First-principles data

r2SCAN+rVV10 run on monoclinic Hf0.5Zr0.5O2 (P21/c) missing 3.12% of its O atoms, with the resulting vacancies uncompensated, zero stress, one Hf16Zr16O62 special quasirandom structure (SQS) finished: density = 7.990 g/cm³, effective polar phonon frequency = 351 cm-1
rev-vdW-DF2 run on substitutional Cl on the Se site in freestanding GaSe monolayer (remark: not checked against measurements) finished: formation energy when neutral (from Cl2 gas and solid Se) = 0.68 eV
transition-state theory on RPBE//r2SCAN+rVV10 run on Mo(110) with 3.6 Br per nm² on its terrace, etch step *MoBr3 + *Br → MoBr4(g) (the Mo is an adatom, and takes Br from the terrace), 1.12 nm² cell (remark: not checked against measurements; the products lie above the transition state) finished: log10 of the rate constant of crossing the barrier in s⁻¹ (from an intermediate, 25 °C) = 6.9, log10 of the rate constant of crossing the barrier in s⁻¹ (from an intermediate, 250 °C) = 9.1, log10 of the rate constant of crossing the barrier in s⁻¹ (from an intermediate, 600 °C) = 10.3
RPBE run on Rh2Si in Pnma (remark: not checked against measurements) finished: ballistic conductance per area (across the (001) plane) = 0.591 ×10¹⁵ S/m², ballistic conductance per area (across the (100) plane) = 0.505 ×10¹⁵ S/m², ballistic conductance per area (across the (010) plane) = 0.479 ×10¹⁵ S/m², ballistic conductance per area (across the (110) plane) = 0.484 ×10¹⁵ S/m², ballistic conductance per area (across the (101) plane) = 0.550 ×10¹⁵ S/m², ballistic conductance per area (across the (011) plane) = 0.526 ×10¹⁵ S/m²
PBEsol run on GaN (wurtzite, P6_3mc), stress-free, lowest unconstrained path found for polarization reversal in 48 formula units (remark: not checked against measurements) finished: switching barrier = 118.5 meV per formula unit
r2SCAN+rVV10 run on bare Ru(0001), reaction toluidine → C7H8N* + H* (by N-H scission; toluidine = p-toluidine), 1.01 nm² cell (remark: not checked against measurements) finished: reaction energy (from the separated reactants to the adsorbed products, with the surface annealed) = -3.65 eV
HSE06 run on zincblende Si0.5Ge0.5, Si-site Cu (Cu_Si), atomically ordered alloy, global-minimum geometry for each charge state q (remark: the spin is unsure; it may have changed its form; not checked against measurements) finished: transition level above the valence band top at -1% strain under uniaxial stress along [110] in the most favourable orientation (-1/-2) = 0.646 eV
transition-state theory on r2SCAN+rVV10 run on amorphous HfO2 with 6.7 OH/nm², reaction O-H* + Ru(EtCp)2 → O-Ru(EtCp)* + EtCpH (Ru(EtCp)2 = bis(ethylcyclopentadienyl)ruthenium) at a full inhibitor layer of butanethiol (bound by BuSH + OH* → C4H9S* + H2O; 3.3 per nm²), less one molecule per cell,, 1.19 nm² surface unit cell, gas-phase pressure of 10 Pa (remark: not checked against measurements; one patch of a glass that a learned potential made; with estimated vibrations) finished: Arrhenius activation energy of desorption of the gaseous product (250 °C) = 1.57 eV, log10 of the prefactor of desorption of the gaseous product in s⁻¹ (250 °C) = 18.7, log10 of the rate constant of desorption of the gaseous product in s⁻¹ (250 °C) = 3.6
transition-state theory on r2SCAN+rVV10 run on amorphous TiO2 with 4.1 OH/nm², reaction O-H* + Ru(PhEt)(Et-chd) → O-Ru(PhEt)(Et-chd·H)* (Ru(PhEt)(Et-chd) = (1-ethyl-1,4-cyclohexadiene)(ethylbenzene)ruthenium), 1.46 nm² surface unit cell, gas-phase pressure of 10 Pa (remark: this method missed its lab check on sticking probabilities; a higher saddle may lie on the way; a lower path may exist; one patch of a glass that a learned potential made; the saddle covers only part of the step) finished: log10 of the reverse rate constant in s⁻¹ (250 °C) = 4.8
LAK on r2SCAN geometries run on amorphous In-Ga-Zn oxide (In:Ga:Zn = 1:1:2), Ga atom (bonded to 4 O; 2.91 Å from the defect) at interstitial H (charge +1; as a hydroxyl; nearest metals In at 2.5 Å, In at 2.6 Å, Zn at 2.7 Å, In at 2.8 Å and Zn at 2.8 Å) (remark: such values missed their lab check; a learned potential made the glass; the sign means little, as η is near 1) finished: quadrupole coupling C_Q of ⁷¹Ga = 13.2 MHz
ωB97M-V/SMD//B3LYP-D4 run on the second intermediate in the aqueous cleavage of the Si-N bond of Si(NH2)F2-NHSiH3 (a cluster model of silicon nitride) by water (helped by H3PO4), 3 further explicit waters, etchant at 1 mol/L, associative path; at this point: adduct finished: Si-N Wiberg bond order (bond to the leaving group) = 0.64, intrinsic atomic orbital charge on the central Si = 1.86 e, intrinsic atomic orbital charge on the leaving N = -1.16 e
r2SCAN+rVV10 run on bare AlN(10-10), band of the umbrella of CH3 bonded to N (mixed with the antisymmetric deformation of CH3 bonded to N; antisymmetric deformation of CH3 bonded to Si; the higher in wavenumber of 2 such; one mode per cell) at the reacting site after the step SiMe3(NMe2) → SiMe3* + NMe2*, 0.9 nm² cell (remark: the product may have lower forms) finished: harmonic wavenumber = 1450 cm-1